Computed values

DFT (PBE) run on HgZnSe2 in P3m1, +0.8% biaxial strain in the (0001) plane finished: strain energy per atom = 0.704 meV atom⁻¹, mean in-plane stress σ_∥ (positive = tensile) = 0.636 GPa